Computed values

When a surface Ti atom (bonded to 3 N, and to O of the adsorbate; 0.7 Å above the adsorbate-free surface's top heavy atom) beside adsorbed atomic O on NH-terminated TiN(111) (1 ML of NH on the sites of the next N layer) (at a coverage of 1.08/nm²) is calculated with RPBE ΔSCF on r2SCAN+rVV10 geometries (remark: its lab check passed, but had no case like this; an idealized termination; a bond of the surface opens), the Ti 2p3/2 chemical shift referenced to the substrate's own Ti 2p3/2 line is 0.30 eV. When AlAs (F-43m) with Zn on 1.56% of the Al sites (3.4×10²⁰ cm⁻³) (periodic array of neutral dopants, at the undoped r2SCAN lattice, no spin-orbit coupling) is calculated with TASK on r2SCAN geometries (remark: not checked against measurements), the band velocity at the Fermi surface normalized to the undoped band's (corrected for the dopant array's band folding) is 0.91, the Bloch character of the unfolded band at the Fermi energy is 79 %, the fraction of the band's weight on zinc at the Fermi surface is 3.7 % and the projection of the pristine host band onto the atom the dopant replaces, at the Fermi surface is 0.2 %. When the (Ti_Hf–Y_Hf) defect complex in hafnon (hafnium(IV) silicate) (charge 0, spin 1/2, about C1 symmetry, nucleus: Y with 8 O at 2.20 to 2.43 Å, part of the defect, 2.33 Å from the atom with the most spin) is calculated with HSE06 (remark: the isotropic part lacks core polarization), the smallest-magnitude principal component of A(⁸⁹Y) is 0.28 MHz, the ⁸⁹Y principal hyperfine coupling constant (intermediate in magnitude) is 1.72 MHz and the largest-magnitude principal component of A(⁸⁹Y) is 1.79 MHz. When the (Ca_Ga–Mn_Ga) defect complex in wurtzite gallium mononitride (charge -1, spin 2, about Cs symmetry, nucleus: Ga with 4 N at 1.90 to 1.96 Å, 3.29 Å from the atom with the most spin, mean of 2 alike) is calculated with HSE06 (remark: the isotropic part lacks core polarization), the smallest-magnitude principal value of the ⁶⁹Ga hyperfine tensor is 9.93 MHz, the intermediate-magnitude principal value of the ⁶⁹Ga hyperfine tensor is 10.6 MHz and the principal value of A(⁶⁹Ga) with the greatest magnitude is 12.4 MHz. When gaseous AlMe2(hfac) (name: (hexafluoroacetylacetonato)dimethylaluminium) is calculated with G0W0@ωB97X-D3(BJ)//ωB97X-D3(BJ) (remark: not checked against measurements), the electron binding energy of occupied level 8, numbered downward from the highest with degenerate levels taken together is 14.9 eV, the electron binding energy of occupied level 9, numbered downward from the highest with degenerate levels taken together is 15.6 eV, the electron binding energy of occupied level 10, numbered downward from the highest with degenerate levels taken together is 15.8 eV, the electron binding energy of occupied level 11, numbered downward from the highest with degenerate levels taken together is 16.5 eV, the electron binding energy of occupied level 12, numbered downward from the highest with degenerate levels taken together is 16.7 eV and the electron binding energy of occupied level 13, numbered downward from the highest with degenerate levels taken together is 17.4 eV. We ran LDA on Zr-site co-substituted SrZrO3 perovskite (1 Mg + 2 Ta, 8-f.u. cell) (lowest-energy config. found, stress = 0, SG P-1, pseudocubic a ≤ b ≤ c) (remark: the same calculation in PBEsol on the r2SCAN+rVV10 structure missed its lab check) and found that its ion-clamped dielectric constant in the a direction is 4.63, its high-frequency relative permittivity ε∞ in the b direction is 4.61 and its ε∞ along c is 4.64. We ran r2SCAN on a Zn atom (bonded to 4 O; 2.93 Å from the defect) at interstitial H (charge -1; as a hydroxyl; nearest metals In at 2.6 Å, In at 2.6 Å, In at 2.6 Å, Ga at 2.7 Å and Zn at 2.9 Å) in amorphous oxide with a metal composition of In:Ga:Zn = 5:1:6 (remark: such values missed their lab check; a learned potential made the glass; it may ionize in a larger cell; metals trap two of the electrons, and in HSE06 such forms are almost never as stable as charge +1; includes a lasting rearrangement of the glass) and found that its zinc-67 quadrupolar coupling C_Q is 25.5 MHz and its EFG asymmetry parameter η is 0.50. When the substitutional Al-S pair (both on Mo sites) in molybdenum (Mo) (#229) (108 atoms in the defect-free supercell) is calculated with RPBE on rescaled r2SCAN geometries (remark: not checked against measurements; may not be converged with the k-mesh; only an order of magnitude, with no vibrational entropy), the log₁₀ K_pair at 100 °C (dilute-limit equilibrium ratio of pair concentration to the product of isolated-solute concentrations, all per host atom) is 0.9 and the log₁₀ K_pair at 400 °C (dilute-limit equilibrium ratio of pair concentration to the product of isolated-solute concentrations, all per host atom) is 0.8. When the gas-phase ion-pair formation e⁻ + InMe2(SiMe3) → InMe(SiMe3)⁺ + CH3⁻ + e⁻ is calculated with CCSD(T)//ωB97X-D3(BJ) (remark: not checked against measurements), the 0 K thermochemical threshold energy is 8.02 eV. When the reaction ScCp2Cl* → Sc(cyclo[CCHCHCHCH])CpCl* + H* on Sc/Si-terminated ScSi(010) (axes c < a < b) is calculated with rev-vdW-DF2 (remark: this method missed its lab check), the Ea from the adsorbed reactant is 0.63 eV and the transition-state energy referenced to the vapor-phase reactant is -1.83 eV. We ran HSE06 ΔSCF on an N atom (bonded to 4 Ga at 1.92 to 2.00 Å; 2.0 Å from the defect's centre; 1.5 Å into the GaN from the interface at the Ga face (0001) of GaN) at a Ga dangling bond (backed by three N) (charge 0; spin moment 1 μB; 0.8 Å into the GaN from the interface at the Ga face (0001) of GaN) in a stack of Al2SiO5 on GaN(0001) (remark: atoms' shifts narrowly missed their lab check; one small model of the interface; the mean of any spin-split line) and found that its N 1s core-level shift relative to the mean binding energy inside defect-free GaN is -0.01 eV. We ran r2SCAN with HSE06 band edges on Rh on Zr's site in HfZrO4 (Cmmm) (in the growth that favours it most, with chemical potentials relative to the elements of -0.32 eV for Rh and -8.68 eV for Zr) (remark: the host itself is unstable; the chemical potentials are unsure; not checked against measurements) and found that its defect formation energy of the -4 charge state for EF at the valence band edge is 16.33 eV and its midgap formation energy is 0.27 eV. We ran harmonic transition-state theory on optB88-vdW//rev-vdW-DF2 on the transfer of one hydrogen atom from AlH(CH3)2* to the surface, leaving Al(CH3)2*, on Al/Ir-terminated IrAl(110) with Ir preadsorbed at an areal density of 15.6 nm⁻² (slab area 1.02 × 10⁻¹⁴ cm² per cell) (remark: the same calculation in rev-vdW-DF2 missed its lab check on clean surfaces' barriers; an adsorbed state may be short-lived) and found that its log10 of the backward rate constant in site⁻¹ s⁻¹ at 300 °C and unit coverages is 8.7. When the band of the twist of CH2 bonded to C and N (the higher in wavenumber of 2 such; one mode per cell) at the reacting site before the step N-Hf(NH2)(NEtMe)2* + NH3 → N-Hf(NH2)2(NEtMe)* + HNEtMe (earlier: Hf(NEtMe)4 binds at N-H and loses NEtMe as HNEtMe, then NH3 replaces the grafted group's NEtMe with NH2, releasing HNEtMe) on β-Si3N4(0001) with 6.0 NH2 and 6.0 NH per nm² (1.5 nm² cell) is calculated with r2SCAN+rVV10, the weight of the assigned motion in the band is 66 %. We ran rev-vdW-DF2//r2SCAN+rVV10 on the etch step (*Ge)GeCl3 → *GeCl + GeCl2(g) (GeCl2 leaving; once the site has reacted with 2 HCl) on (111)-oriented germanium in which every top surface atom carries one H atom (simulation box with 1.25 nm² in-plane area) (remark: r2SCAN+rVV10 missed its lab check on barriers) and found that its reaction barrier height is 0.66 eV and its overall energy barrier (largest increase from any state to a subsequent one, including desorption) is 0.78 eV. We ran r2SCAN on a Ga atom (with a share of the trapped electrons; neighbours O at 1.93, 1.94 and 2.00 Å; nearest metal Ga at 2.41 Å; 2.58 Å from the defect) at interstitial H (charge -1; as a hydroxyl; nearest metals Ga at 2.3 Å, Ga at 2.5 Å, Ga at 2.6 Å, Ga at 2.7 Å and Ga at 2.9 Å) in amorphous oxide of In and Ga in the atomic ratio 1:5 (remark: such values missed their lab check; a learned potential made the glass; metals trap two of the electrons, and in HSE06 such forms are almost never as stable as charge +1; includes a lasting rearrangement of the glass) and found that its ⁷¹Ga quadrupole coupling constant (C_Q) is -27.5 MHz and its EFG asymmetry parameter η is 0.28. When an O vacancy near the interface of GeO2 on Ge(001) (4.8 Å into the amorphous GeO2 from interface 1, at a site bonded to 2 Ge) is calculated with TASK (remark: one site in one model; one charge is only metastable; not converged with the cell's size; the same calculation in HSE06 missed its lab check), the defect level (+2/+1) above EV of germanium is -1.70 eV. We ran ωB97X-D3(BJ) on gaseous SiCl(CH3)2(NH2) and found that its electric dipole magnitude is 1.94 D. When the (Si_Ga–Si_Ga) defect complex in zinc-blende gallium monophosphide (charge +1, spin 1/2, about C2v symmetry, nucleus: P with 2 Si at 2.30 to 2.31 Å and 2 Ga at 2.42 Å, 2.3 Å from the atom with the most spin) is calculated with PBEsol on HSE06 geometries (remark: the isotropic part lacks core polarization; in a test radical the isotropic part was over 25% off the all-electron value), the A_iso(³¹P) is 595 MHz and the b(³¹P) (A∥ = a + 2b) is -11.7 MHz. When the Si-Si bond-breaking attack of NH2O⁻(aq) on the SiF3-SiH3 cluster model of silicon (associative pathway, 3 additional explicit waters, etchant concentration 1 mol/L) is calculated with r2SCAN-D4/SMD//B3LYP-D4 (remark: this method missed its lab check), the ΔG‡ of TS4 measured from the separated reactants (Si–O bond-forming step, 25 °C) is -44.0 kJ/mol, the ΔG(separated reactants → adduct Int4) at 25 °C is -58.5 kJ/mol, the Gibbs energy of the fifth transition state relative to the separated reactants (Si-Si breaks, 25 °C) is -35.8 kJ/mol, the Gibbs energy of the fifth intermediate relative to the separated reactants (with the bond broken and a new group on the center, 25 °C) is -58.0 kJ/mol, the free energy of the sixth TS referenced to infinitely separated reactants (H transfer) at 25 °C is -63.0 kJ/mol and the Gibbs energy ΔG of the post-reactive complex relative to the reactants at infinite separation (25 °C) is -167.5 kJ/mol. When the gas-phase dissociation W(CO)5(SMe2) → W(CO)5 + Me2S is calculated with B2GP-PLYP-D3(BJ)//ωB97X-D3(BJ) (remark: not checked against measurements), the dissociation energy at 0 K is 1.83 eV. When the aqueous cleavage of the Sn-O bond of Sn(CH3)(OH)2-OSn(OH)2CH3 (a cluster model of a tin-oxo resist) by water (hydrolysis in pure water, 3 additional explicit water molecules) is calculated with PBE0-D3(BJ)/SMD//B3LYP-D4 (remark: this method missed its lab check; the change with temperature is unreliable; the metal has fewer neighbors than in many solids, so may react far more easily than its film; the metal may hold too few waters; ωB97M-V's barriers on metals are below measured ones; forms with a further bridge, which can be much lower, were left out), the log₁₀(k_TST/s⁻¹) per bond (pure H₂O, 80 °C) is 9.4 and the log₁₀(k_TST/s⁻¹) per bond (pure H₂O, 160 °C) is 8.3. When an ordered monolayer of the carboxylic acid C7H5F9O2 (R-COOH → RCOO* + ½ H2, R = 1H,1H,2H,2H-perfluorohexyl) on clean Co(0001) single-crystal surface (coverage 3.17 molecules nm⁻², 1 per surface cell) is calculated with optB88-vdW on rev-vdW-DF2 geometries (remark: not checked against measurements; uncertain by about 0.2 μB), the m_spin(coated FM slab) − m_spin(uncoated FM slab) is 0.0 μB per molecule. When SiBrCH3* → SiCH3* + Br* on W(110) is calculated with r2SCAN+rVV10//rev-vdW-DF2 (remark: not checked against measurements), the energy of reaction with all species adsorbed separately is -4.75 eV.